Computed values

Within DFT-HSE06, Mg on Al's site next to Mg on Al's site in α-Al2O3 [R-3c] (charge -1, spin 1/2, about C1 symmetry, nucleus: O with 2 Al at 1.83 to 1.95 Å and 2 Mg at 2.02 to 2.29 Å, with the most spin) is found to have a p-orbital spin population in the atom's PAW sphere of 0.610 electrons.